According to r²SCAN+SOC, a neutral tin self-interstitial in Mg4GaSn3 (P4/mmm, #123) (pure-element reservoirs, 32-atom supercell) (remark: doubtful: it includes the strain energy of another functional's geometry) has a formation energy of 0.83 eV.
At the GAM level, the neutral carbon vacancy in YbNiC2 (Amm2, #38) (pure-element reservoirs, 32-atom supercell) (remark: doubtful: it includes the strain energy of another functional's geometry) shows a formation energy of 1.82 eV.
At the r²SCAN-L level, the neutral silver vacancy in NaAg2PS4 (I-42m, #121) (pure-element reservoirs, 32-atom supercell) (remark: doubtful: it includes the strain energy of another functional's geometry) shows a formation energy of 0.59 eV.
At the r²SCAN+SOC level, the neutral sulfur vacancy (site 5 of 7) in MgZn7S7Te (P1, #1) (pure-element reservoirs, 32-atom supercell) (remark: doubtful: it includes the strain energy of another functional's geometry) shows a formation energy of 3.79 eV.
At the rVV10 level, a neutral fluorine interstitial defect in HfTiSnS6 (Cm, #8) (pure-element reservoirs, 27-atom supercell) shows a formation energy of -2.22 eV.
At the rVV10 level, a neutral Te vacancy in Pb4S2SeTe (Pm) (32-atom cell, from the pure elements) shows a formation energy of 1.56 eV.
According to r2SCAN, a neutral gold antisite on the lanthanum site (17-fold site) in La3Au8In3 (P-1, #2) (pure-element reservoirs, 28-atom supercell) (remark: doubtful: it includes the strain energy of another functional's geometry) has a formation energy of 3.36 eV.
According to r²SCAN+rVV10, a neutral O vacancy (site 1 of 2) in Mo2VO6 (P42/mnm) (36-atom cell, from the pure elements) (remark: doubtful: it includes the strain energy of another functional's geometry) has a formation energy of 5.31 eV.
According to PBEsol, a neutral Sc vacancy (site 2 of 3) in Sc5TiAs6 (C2/m) (36-atom cell, from the pure elements) (remark: doubtful) has a formation energy of 4.47 eV.
According to HSE06, the neutral selenium vacancy (site 3 of 3) in ordered MoS0.5Se1.5 (Pmm2, #25) (pure-element reservoirs, 48-atom supercell) (remark: doubtful: it includes the strain energy of another functional's geometry) has a formation energy of 2.84 eV.
At the r²SCAN+D4 level, the neutral rubidium vacancy in CsRbAuP (P21/m, #11) (pure-element reservoirs, 32-atom supercell) (remark: doubtful: it includes the strain energy of another functional's geometry) shows a formation energy of 1.14 eV.
At the r2SCAN level, a neutral gallium self-interstitial in LiGaAs2O7 (C2, #5) (pure-element reservoirs, 33-atom supercell) shows a formation energy of 2.13 eV.
According to PBEsol, a neutral iridium antisite on the cobalt site in Ir2Rh9Co (P4/mmm, #123) (pure-element reservoirs, 48-atom supercell) (remark: not the ground state) has a formation energy of -0.32 eV.
At the PET-OMat-S (machine-learned potential) level, a neutral zinc antisite on the cadmium site (next to 1 S and 3 Te) in Cd3ZnSTe3 (Amm2, #38) (pure-element reservoirs, 32-atom supercell) shows a formation energy of 0.00 eV.
According to PBEsol, a neutral antimony antisite on the arsenic site (site 2 of 2) in Ga6PAs2Sb3 (Cm, #8) (pure-element reservoirs, 36-atom supercell) has a formation energy of 0.51 eV.
According to PBEsol, a neutral Sb vacancy (site 5 of 8) in InGa3Sb4 (R3m) (48-atom cell, from the pure elements) (remark: doubtful) has a formation energy of 1.71 eV.
At the r2SCAN level, the neutral arsenic vacancy in CdIn2SiAs4 (I-42m, #121) (pure-element reservoirs, 32-atom supercell) shows a formation energy of 2.88 eV.
At the PBEsol level, the neutral titanium vacancy in MgTiCu4 (P4/mmm, #123) (pure-element reservoirs, 24-atom supercell) shows a formation energy of 2.17 eV.
According to BEEF-vdW, a neutral Ga vacancy (site 3 of 6) in Ga2NAs (Pm) (24-atom cell, from the pure elements) (remark: doubtful: it includes the strain energy of another functional's geometry) has a formation energy of 1.01 eV.
According to LDA, the neutral tellurium vacancy (site 1 of 2) in BaMo6Te6 (P-6, #174) (pure-element reservoirs, 26-atom supercell) (remark: doubtful: it includes the strain energy of another functional's geometry) has a formation energy of 2.67 eV.
According to revTPSS, the neutral manganese vacancy (next to 4 Br and 2 S) in MnBiS2Br (C2/m, #12) (pure-element reservoirs, 30-atom supercell) (remark: not the ground state; doubtful: it includes the strain energy of another functional's geometry) has a formation energy of 1.69 eV.
At the PET-OMat-S (machine-learned potential) level, the neutral tin vacancy in Sr2Zn6Sn3 (P31m, #157) (pure-element reservoirs, 33-atom supercell) shows a formation energy of 1.05 eV.
At the LDA level, the neutral scandium vacancy in ScZrZn2 (Fm-3m, #225) (pure-element reservoirs, 32-atom supercell) (remark: doubtful: it includes the strain energy of another functional's geometry) shows a formation energy of 2.83 eV.
At the AM05 level, the neutral antimony vacancy in TiMn2Sb (Fm-3m, #225) (pure-element reservoirs, 32-atom supercell) (remark: doubtful: it includes the strain energy of another functional's geometry) shows a formation energy of 3.19 eV.
According to HSE06, a neutral yttrium antisite on the platinum site (5-fold site) in Y2Pt3AgGe4 (P-4m2, #115) (pure-element reservoirs, 30-atom supercell) (remark: doubtful: it includes the strain energy of another functional's geometry) has a formation energy of 3.31 eV.
According to r²SCAN+SOC, a neutral H interstitial in Zr2TiC3 (I4/mmm) (30-atom cell, from the pure elements) (remark: doubtful: it includes the strain energy of another functional's geometry) has a formation energy of 0.50 eV.
According to PBEsol, a neutral tin antisite on the germanium site in In2SnGeTe4 (P2/m, #10) (pure-element reservoirs, 32-atom supercell) has a formation energy of -0.39 eV.
At the r²SCAN+rVV10 level, the neutral sulfur vacancy in KNa2PO3S (Cm, #8) (pure-element reservoirs, 32-atom supercell) shows a formation energy of 3.50 eV.
At the WC level, a neutral Bi-on-Sb antisite in Sc2SbBi (R-3m) (28-atom cell, from the pure elements) (remark: doubtful: it includes the strain energy of another functional's geometry) shows a formation energy of 0.49 eV.
At the PET-OMat-S (machine-learned potential) level, the neutral hafnium vacancy (site 2 of 2) in Hf4NbC5 (C2/m, #12) (pure-element reservoirs, 30-atom supercell) shows a formation energy of 7.79 eV.
At the HSE06 level, the neutral silicon vacancy (8-fold site) in CaZn4Si3 (P4/mmm, #123) (pure-element reservoirs, 32-atom supercell) (remark: doubtful: it includes the strain energy of another functional's geometry) shows a formation energy of 0.00 eV.
At the r2SCAN level, a neutral indium antisite on the phosphorus site (site 7 of 7) in In5Al3P7Sb (Pm, #6) (pure-element reservoirs, 32-atom supercell) (remark: doubtful) shows a formation energy of 2.58 eV.